Calculated properties

DFT-r2SCAN predicts that Ti6RhPd (Pm-3) (on the lattice of V6RhPd) has a mean nearest-neighbour (NN) spacing of 2.451 angstrom and an average of the 14 shortest interatomic distances from the Ti site of 2.767 angstrom.

HISS predicts that Fe7InN2 (Fm-3m) (+1.5% biaxial strain in the (001) plane) has a maximum local spin moment of 3.086 Bohr magnetons.

r²SCAN+rVV10 predicts that Nb2Ag (P4/nmm, #129) has a mean density of states in a window of roughly ±0.2 eV centred on E_F of 0.747 states/eV per atom.

HSE06+D3(BJ) gives C4H10N2S4 (P21/c) (at 6 GPa) a computed E_gap of 0.00 eV.

WC predicts that tetragonal copper cadmium germanium selenide has a formation energy per atom of -0.32 eV per atom.

SCAN+rVV10 gives VNb2Pt2S10 (P-3m1, #164) a net magnetization of 0.07 μB per atom.

BEEF-vdW gives TaTiCo6 (Pmm2) a computed E_gap of 0.00 eV.

DSH predicts that C4H4N6S2 (C2/c, #15) (at 8 GPa) has a computed E_gap of 5.81 eV.

DFT (LDA) predicts that MgPb3S4 (C2/m, #12) (-1% biaxial strain in the (001) plane) has an average electron effective mass of 0.24 m0.

DFT-r2SCAN gives Ta2MnIn (P4/mmm) a bulk modulus of 170 GPa.

DFT-PBEsol gives BaLuCuFeO5 (P4mm, #99) (+1.5% uniaxial strain along [110], other dimensions held) (remark: not the ground state) a mean density of states in a window of roughly ±0.2 eV centred on E_F of 0.243 states/eV per atom, a spin polarization around the Fermi energy of -5.36 %, a maximum local spin moment of 3.441 Bohr magnetons, a strain energy of 2.673 meV/atom and a uniaxial tensile stress (negative in compression) of 4.835 GPa.

DFT-HSE06 predicts that YAgAl (C2/m, #12) has an atomic volume of 21.7 A^3/atom.

DFT-HSE06 gives NiSeO3 (nickel selenite) (Pnma, #62) (-1.5% biaxial strain in the (001) plane) (remark: not the ground state) an atomic volume of 10.8 A^3/atom.

DFT-r2SCAN predicts that Zr2FePd (P4/mmm, #123) (spins 120° spiral) (remark: doubtful) has a maximum local spin moment of 1.897 Bohr magnetons and an energy relative to the FM-initialized state of 187.6 meV per Fe atom.

DFT-HSE06 gives B19 TiPd (-3.6% uniaxial strain along [100], other dimensions held) a computed E_gap of 0.00 eV.

DFT-PBEsol gives CoAu3In2 (Cm, #8) a calculated density of 13.19 g/cm3, a mean nearest-neighbour (NN) spacing of 2.620 angstrom, a lattice parameter a of 13.71 angstrom, a b-axis lattice constant of 3.975 angstrom, a c-axis lattice parameter of 8.332 angstrom and a conventional-cell β of 102.7 deg.

DFT (LDA) predicts that Zr3Co2Cu (P4/mmm, #123) (remark: doubtful: it includes the strain energy of another functional's geometry) has a formation energy per atom of -0.26 eV per atom.

mBEEF gives TiCo2CuAlGa (Pmm2, #25) (Pmm2 order with 0% unlike pairs) a mean density of states in a window of roughly ±0.4 eV centred on E_F of 0.565 states/eV per atom.

rev-vdW-DF2 gives ZrSnPt2Se8 (P1) (+1% biaxial strain in the (001) plane) an atomic volume of 24.1 A^3/atom.

DFT-r2SCAN gives V2CoNi2Si4 (P3m1, #156) a calculated density of 5.404 g/cm3, a mean nearest-neighbour (NN) spacing of 2.329 angstrom, a lattice parameter a of 3.779 angstrom, a c-axis lattice parameter of 9.701 angstrom and an average of the 7 shortest interatomic distances from the V site of 2.498 angstrom.

DFT-r2SCAN gives Rb3RhH6 (Fm-3m, #225) (at 6 GPa) a computed E_gap of 3.87 eV.

rev-vdW-DF2 predicts that WMo3S7Te (P3m1, #156) has an atomic volume of 18.7 A^3/atom.

DFT-HSE06 predicts that LiCuGa2Se2S2 (C2, #5) has a calculated density of 4.287 g/cm3, a mean nearest-neighbour (NN) spacing of 2.345 angstrom, a lattice parameter a of 7.835 angstrom, a c-axis lattice parameter of 5.527 angstrom and a conventional-cell β of 134.0 deg.

r²SCAN0 predicts that RbKCu2H4 (F-43m, #216) has a computed E_gap of 4.50 eV.